Computed values

compound & symmetry & system & theory & remark & highest phonon wavenumber at q = 0 (without LO–TO splitting) [cm⁻¹] \\
\hline
tetragonal lutetium tantalate & P-4m2 & P = 12 GPa & PBEsol & without LO-TO splitting & 719 \\